First-principles data

| Crystal | System | Functional | Result |
|---|---|---|---|
| 3C-GaP | Mg<sub>Ga</sub>–O<sub>P</sub> complex, defect charge of -2 | r2SCAN meta-GGA | average Bader charge of 2 Ga atoms 2.5 Å from the defect center 1.03 e; atoms-in-molecules (AIM) charge of one gallium atom 2.7 Å from the defect's center 0.26 e; atoms-in-molecules (AIM) charge of one phosphorus atom 2.9 Å from the defect's center -0.94 e; average Bader charge of 2 P atoms 3.3 Å from the defect center -0.99 e; average Bader charge of 2 P atoms 3.6 Å from the defect center -0.80 e; average Bader charge of 2 P atoms 3.8 Å from the defect center -0.82 e |
| zinc blende GaAs | As<sub>Ga</sub>–B<sub>Ga</sub> complex, defect charge of 0 | r2SCAN meta-GGA | average Bader charge of 2 Ga atoms 3.4 Å from the defect center 0.66 e; atoms-in-molecules (AIM) charge of one arsenic atom 4.0 Å from the defect's center -0.52 e; atoms-in-molecules (AIM) charge of one arsenic atom 4.6 Å from the defect's center -0.59 e; average Bader charge of 2 Ga atoms 5.1 Å from the defect center 0.66 e; average Bader charge of 2 Ga atoms 5.2 Å from the defect center 0.66 e; atoms-in-molecules (AIM) charge of one gallium atom 5.9 Å from the defect's center 0.65 e |